Simulation summary

Compound  Symmetry  Method  Remark  Formation enthalpy [eV atom⁻¹]  observed
orthorhombic Sm2S3  Pnma  r2SCAN  doubtful: it includes the strain energy of another functional's geometry  -2.15  Sm2S3 (phase not stated): formation enthalpy = -1058 kJ/mol (298.15 K)
rhombohedral TiHfC2  R-3m  MS2  doubtful: it includes the strain energy of another functional's geometry  -0.90  -
tetragonal Ga5P4As  I-4m2  AM05  -  -0.38  -
tetragonal AlLaSi  I4_1md  r²SCAN+D3(BJ)  doubtful: it includes the strain energy of another functional's geometry  -0.76  -
monoclinic V2SrF8  C2/m  PBE+U  -  -3.40  -
tetragonal WCaBa2O6  I4/m  PBE  doubtful: it includes the strain energy of another functional's geometry  -3.00  -
BiSb2Se3  P3m1  r²SCAN+rVV10  doubtful: it includes the strain energy of another functional's geometry  -0.28  -
tetragonal SnMoS4  P-4m2  PBEsol  -  -0.23  -
tetragonal Pd3Ag3Sb2  I-4m2  MACE-MPA-0 (machine-learned potential)  -  -0.20  -
AgAu  R-3m  PBEsol  -  -0.05  Ag0.5Au0.5 (alloy, Fm-3m): formation enthalpy = -0.95 kcal/mol (solid solution)
rhombohedral In2AsSb  R3m  LDA  -  -0.14  -
rhombohedral ZrIn2CaO6  R32  MACE-MPA-0 (machine-learned potential)  -  -2.31  -